Ag2ZnSiS2Se2 in C2 by GW (G0W0 from PBEsol) => calculated E_g 1.65 eV
orthorhombic AlAg2MgBa in Imm2 by HISS => calculated E_g 0.00 eV
hexagonal Ti2S in P63/mmc, keeping the Hf2S lattice by hybrid DFT (HSE06) => calculated E_g 0.00 eV [experimental value: unstrained Ti2S (Pnnm): band gap = 0 eV (metallic, no gap)]
orthorhombic Cd2Zn2SeTe3 in Amm2 by N12-SX => calculated E_g 1.38 eV